Calculated properties

With rev-vdW-DF2, we obtain for Co(acac)2 adsorbed on Co/Si-terminated CoSi(100) precovered with 3.8 I per nm² (1.56 nm² cell, acac: acetylacetonate) (remark: a pose with a barely broken bond is lower; an adsorbed state may be short-lived; the search may have missed a lower arrangement of the layer) a nearest surface Si distance from adsorbate Co of 2.26 angstrom, a shortest Co(adsorbate)–Co(surface) bond length of 2.73 angstrom, a nearest surface Co distance from adsorbate O of 1.97 angstrom, a maximum C–C bond distance in the adsorbate of 1.50 angstrom, a max. Co-O bond length (adsorbate) of 1.98 angstrom and a max. C-O bond length (adsorbate) of 1.33 angstrom.